vdW-DF-cx predicts that tetragonal Ti₃Pt₄ (space group I4/mmm, No. 139) has a calculated band gap of 0.00 eV.